MgRh (Pm-3m), cell parameters taken from RhAl by DFT-PBE → density of states within about 0.2 eV of the Fermi energy 0.727 states/eV per atom
NaOH (R3m), strained +0.75% in shear between [0001] and [11-20] by DFT-PBEsol → mean distance to the closest neighbouring atom 1.389 Å, smallest first-neighbour distance of sodium 2.220 Å, longest Na–X distance (X = first-shell neighbor) 2.373 Å